Simulation summary

zinc-blende GaSb / HSE06+D3 / mean atomic volume: 27.6 A^3/atom
strontium calcium hafnium oxide Sr₂₃CaHf₄O₃₂ [Cmmm, No. 65] / HSE / calculated band gap: 5.15 eV
silver beryllium tin sulfide Ag₂BeSnS₄ [I4̄, No. 82], (213) facet / r2SCAN+rVV10 (remark: may be polar) / surface energy σ: 0.70 J/m²
MgZn4Se5 [I-4] / r²SCAN / theoretical density: 4.83 g/cc / energy relative to competing phases: 9 meV/atom / cohesive energy: 2.99 eV atom⁻¹
Na2AuSb [Cmcm], neutral Au vacancy, Au-rich / r2SCAN+rVV10 / energy of formation: 1.25 eV
Heusler Co₂TiGa(110) slab / r²SCAN / adsorption energy of the undissociated NH₃ molecule with the r²SCAN meta-GGA: -1.14 eV
manganese carbide Mn₃C₂ [R3̄c, No. 167], (112̄3) facet / r²SCAN / surface energy σ: 1.88 J/m²
indium gallium sulfide InGaS₃ [P6₁, No. 169], (101̄0) facet / HSE06, as a correction to r2SCAN+rVV10 (remark: about 0.3 eV more on a face of like energy) / ionization energy (HSE06): 6.71 eV / depth of the HSE06 conduction band minimum below the vacuum level: 3.50 eV
NaZn2GaSe4 [I-4] / HSE / calculated minimum direct energy gap: 2.15 eV
Ba5BiIr4O18 [P1] / r²SCAN / theoretical density: 7.43 g/cc / energy relative to competing phases: 32 meV/atom / cohesive energy: 5.04 eV atom⁻¹
Ca₃Cu₁₂Sn₁₆VO₄₈ [Fmm2, No. 42] / HSE / enthalpy of formation: -1.49 eV atom⁻¹
tetragonal PbSnF₄ / r2SCAN+rVV10 / calculated band gap: 3.63 eV; vs measured: PbSnF4 (fluorite, Fm-3m): band gap = 3.5 eV (quenched to room temperature)